According to r2SCAN, a neutral Mn vacancy (V_Mn) in Al2 C1 Mn2 Y1 in P4/mmm (24-atom supercell, referenced to the pure elements) has a formation energy E$_{f}$ of 1.7 eV.

At the PBEsol level, neutral O$_{\mathrm{i}}$ in BaH$_{4}$O$_{3}$ in #26 (32-site supercell, all Δμ = 0 relative to the elemental phases) shows a formation energy E$_{f}$ of 0.8 eV.

At the HSE06 level, neutral Sr$_{\mathrm{Au}}$ in Sr$_{2}$Au in #140 (24-atom cell, Au-rich growth conditions) (remark: doubtful: it includes the strain energy of another functional's geometry) shows a formation energy E$_{f}$ of 3.6 eV.

According to r²SCAN+SOC, neutral C$_{\mathrm{i}}$ in Zr$_{2}$N in #164 (27-atom cell, N-rich growth conditions) (remark: doubtful: it includes the strain energy of another functional's geometry) has a formation energy E$_{f}$ of -2.2 eV.